crystal, space group, method, result
LuScSi₂O₇, C2, r²SCAN, theoretical smallest direct gap 5.377 eV
CdSb₂PbO₆, R3, GGA-PBEsol, lowest optical phonon at the zone centre (negative if imaginary) 71.03 cm⁻¹; mean electronic relative permittivity 5.941; long-wavelength refractive index (mean over directions) 2.438